Simulation summary

monoclinic Ag4Hg2Ge2PS7 [C2] (middle one of the dopant pairs) was studied in HSE06, where its theoretical HOMO-LUMO gap equals 0.000 eV.